Simulation summary

bixbyite In2O3 (Ia-3), Mo on In's site next to interstitial F, charge +1, spin 1/2, on the In site with 6 O at a mean 2.19 Å, about C1 symmetry, nucleus: Mo with 6 O at 1.85 to 2.18 Å and 1 F at 2.07 Å, part of the defect and with the most spin | hybrid DFT (HSE06) (remark: transition-metal guests' couplings missed their lab check; the orbital term is left out, and may be large) | smallest-magnitude principal component of the molybdenum-95 hyperfine interaction: 61.6 MHz | ⁹⁵Mo principal hyperfine coupling constant of intermediate magnitude: 66.2 MHz | largest-magnitude principal value of the ⁹⁵Mo hyperfine tensor: 169 MHz | core-polarization contribution to the isotropic ⁹⁵Mo hyperfine constant: 19.4 MHz